Calculated properties

Within r²SCAN, rhombohedral BiAu2AgCa4 [#166] is found to have a Debye characteristic temperature from elastic data of 178.6 K.

Within HSE06, orthorhombic Ag3CuCs4O4 [#42] is found to have a Debye characteristic temperature from elastic data of 146.1 K.

Within MACE-MPA-0 (machine-learned potential), KSeO4 [P-1] is found to have a Debye characteristic temperature from elastic data of 219.6 K.

monoclinic Zn2CaRb2Se4 [#12] was studied in PBEsol, where its Debye characteristic temperature from elastic data equals 214.4 K.